1. LaY5Bi6 (C2/m), Ge dopant on a Bi site (site 2 of 2), 1 in 18: r2SCAN+D3(BJ)-ATM substitution energy E_sub 0.76 eV
2. V2MoB6 (P6/mmm), Mn dopant on a vanadium site, 1 in 6: mBEEF (remark: doubtful: it includes the strain energy of another functional's geometry) substitution energy E_sub 1.46 eV
3. MgZn3Se3Te (P3m1), I dopant on a Te site, 1 in 4: GAM (remark: doubtful: it includes the strain energy of another functional's geometry) substitution energy E_sub 0.71 eV
4. Cu2B2S3Se (C2), Hg dopant on a Cu site, 1 in 8: optPBE-vdW (remark: doubtful: it includes the strain energy of another functional's geometry) substitution energy E_sub 2.81 eV
5. Pt5Al3 (Pbam), Au substituting for Pt (next to 5 Al and 7 Pt), 1 in 20: DFT (PBEsol) substitution energy E_sub 1.02 eV
6. In3GaSe4 (P-6m2), P substituting for Se (site 1 of 4), 1 in 24: PET-OMat-S (machine-learned potential) (remark: doubtful: it includes the strain energy of another functional's geometry) substitution energy E_sub 1.34 eV
7. BaInSnH (P3m1), Si dopant on an In site, 1 in 9: r2SCAN meta-GGA (remark: doubtful) substitution energy E_sub 0.94 eV
8. Ba2SrRuO6 (I4/m), P dopant on an O site (6-fold site), 1 in 24: HSE06 hybrid DFT (remark: not the ground state) substitution energy E_sub 5.06 eV
9. Zr6N (C2/m), As dopant on a N site, 1 in 4: optPBE-vdW (remark: doubtful: it includes the strain energy of another functional's geometry) substitution energy E_sub 3.56 eV
10. HfPd4Al3 (R-3m), Zr dopant on a Hf site, 1 in 4: PET-OMAD-S (machine-learned potential) substitution energy E_sub 0.01 eV
11. AgIn3Sn2S8 (R3m), Bi substituting for Sn (6-fold site), 1 in 4: optB88-vdW (remark: doubtful: it includes the strain energy of another functional's geometry) substitution energy E_sub -0.16 eV
12. full-Heusler FeCo2Ga, Rh dopant on a Fe site, 1 in 8: DFT (PBEsol) substitution energy E_sub 0.75 eV
13. 6H-SiC, Cd dopant on a Si site (site 3 of 3), 1 in 24: SCAN+rVV10 (remark: doubtful: it includes the strain energy of another functional's geometry) substitution energy E_sub 6.00 eV
14. Y5Pd4In (P4/mmm), Ca substituting for Y (14-fold site), 1 in 20: r2SCAN meta-GGA (remark: doubtful) substitution energy E_sub 0.24 eV
15. C15 TiCr2, Cu dopant on a Cr site, 1 in 16: r2SCAN-L (remark: doubtful: it includes the strain energy of another functional's geometry) substitution energy E_sub 0.94 eV
16. V2NbMoS8 (Imm2), Ti substituting for V, 1 in 4: DFT (PBEsol) (remark: doubtful: it includes the strain energy of another functional's geometry) substitution energy E_sub -0.68 eV
17. Au3Cu (Pm-3m), V substituting for Au, 1 in 24: DFT (PBEsol) substitution energy E_sub 0.37 eV
18. ordered Ta1.75Nb0.25C (P3m1), Cl dopant on a C site (site 4 of 4), 1 in 16: MACE-MPA-0 (machine-learned potential) substitution energy E_sub 3.72 eV
19. K2HF (P4/mmm), Cs dopant on a K site (next to 4 F and 2 H), 1 in 16: mBEEF (remark: doubtful: it includes the strain energy of another functional's geometry) substitution energy E_sub 0.33 eV
20. MoCr2 (Fd-3m), Co substituting for Cr, 1 in 16: r2SCAN-L substitution energy E_sub -0.15 eV
21. FrRhF6 (R-3), O dopant on a F site, 1 in 18: DFT (PBEsol) substitution energy E_sub 2.02 eV
22. FeSi-type PdAl, Fe dopant on an Al site, 1 in 16: r2SCAN+rVV10 substitution energy E_sub 2.00 eV
23. MgZr3C2 (P6_3/mmc), B dopant on a C site, 1 in 12: r2SCAN meta-GGA substitution energy E_sub 1.17 eV
24. BaZnSe2 (P42/m), Sb substituting for Zn, 1 in 8: DFT (PBEsol) substitution energy E_sub 1.87 eV